Simulation summary

formula  symmetry  method  result
9R-BaRuO3  R-3m  HISS  DOS within ~0.4 eV of EF 0.264 states/eV per atom
Sr8Sn4PO15  Cmm2  r2SCAN+D3(BJ)  highest spin moment of any atom 0.501 μB